Calculated properties

| Formula | System | Functional | Remark | Result |
|---|---|---|---|---|
| amorphous HfO2 with 6.7 OH per nm² | tetrakis(dimethylamido)hafnium adsorbed on a full inhibitor layer of butyltrihydroxysilane (bound by Si(nBu)(OH)3 + OH* → SiC4H11O3* + H2O; 4.2 per nm²), 1.19 nm² cell | transition-state theory on rev-vdW-DF2//r2SCAN+rVV10 | not checked against measurements; one patch of a glass that a learned potential made; the reference layer relaxed to a lower form; with estimated vibrations | log10 of the first-order rate constant for molecular desorption in s⁻¹ at 150 °C 12.5 |
| clean (100)-oriented TiN surface | reaction C2H5S* → C2H5* + S* at a full inhibitor layer of diethyl sulfide (bound by Et2S → C2H5S* + C2H5*; 2.2 per nm²), 1.78 nm² cell | transition-state theory on rev-vdW-DF2//r2SCAN+rVV10 | r2SCAN+rVV10 missed its lab check on layers' densities and losses; the product can fall back, so it assumes a further step that takes 1 s; the products may lie far above their lowest places; the reference surface relaxed to a lower form; with estimated vibrations | log10 of the site-normalised net rate (s⁻¹) at 150 °C, parallel reactions not considered -8.4; log10 of the site-normalised net rate (s⁻¹) at 250 °C, parallel reactions not considered -6.8; log10 of the site-normalised net rate (s⁻¹) at 350 °C, parallel reactions not considered -5.7; log10 of the site-normalised net rate (s⁻¹) at 450 °C, parallel reactions not considered -4.9 |